Calculated properties

At the PET-OMAD-S (machine-learned potential) level, Ga2AlN2As (space group Cm) shows a V/N of 14.0 Å³ per atom.